Calculated properties

Task: estimate the r²SCAN+rVV10 result for SnSTe [C2/m] (+1.6% biaxial strain in the (100) plane).
Answer: maximum first-shell bond length around tin 2.918 Å and perpendicular strain ε⊥ along the (100) normal -1.586 %

Q: What does r²SCAN+rVV10 give for SnO [Pca21] (at 6 GPa)?
A: The maximum first-shell bond length around tin is 2.309 Å and the volume change is -18.54 %.

Task: estimate the r2SCAN result for SnGeSi [C2/m, #12] (-2.4% equibiaxial strain in (100)).
Answer: maximum first-shell bond length around tin 2.801 Å and perpendicular strain ε⊥ along the (100) normal 1.321 %

Task: estimate the r2SCAN result for Mg2Sn2Se3Te [Cm] (-1% biaxial strain in the (100) plane).
Answer: maximum first-shell bond length around tin 3.125 Å and perpendicular strain ε⊥ along the (100) normal 0.755 %

Q: What does r2SCAN give for SnHgAg2S3Se [Cm, #8] (+2% uniaxial strain parallel to [010])?
A: The maximum first-shell bond length around tin is 2.553 Å and the average transverse strain is -0.698 %.

Q: What does HSE06 give for Cu4SnSiS6 [Cm] (-1.2% biaxial strain in the (001) plane)?
A: The maximum first-shell bond length around tin is 2.512 Å and the perpendicular strain ε⊥ along the (001) normal is 0.746 %.

Q: What does r2SCAN give for CdPtSn2O6 [Cmmm]?
A: The maximum first-shell bond length around tin is 2.085 Å.

Q: What does r2SCAN give for Sc6Sn2SiTe3 [C2/m] (at 1 GPa)?
A: The maximum first-shell bond length around tin is 2.875 Å and the volume change is -1.505 %.

Q: What does r2SCAN give for Sn2Hf [Cmcm, #63] (-0.75% equibiaxial strain in (001))?
A: The maximum first-shell bond length around tin is 3.561 Å and the perpendicular strain ε⊥ along the (001) normal is 0.686 %.

Q: What does r2SCAN give for SnPbSeS [Pmm2, #25] (+1% equibiaxial strain in (100))?
A: The maximum first-shell bond length around tin is 3.361 Å and the perpendicular strain ε⊥ along the (100) normal is -0.638 %.

Q: What does r2SCAN give for epsilon-Cu3Sn [Pmmn] (-1.2% biaxial strain in the (010) plane)?
A: The maximum first-shell bond length around tin is 2.787 Å and the perpendicular strain ε⊥ along the (010) normal is 1.510 %.

Task: estimate the r2SCAN result for η-Sn4Au [Ccce, #68] (-0.8% uniaxial strain parallel to [100]).
Answer: maximum first-shell bond length around tin 3.066 Å and average transverse strain 0.256 %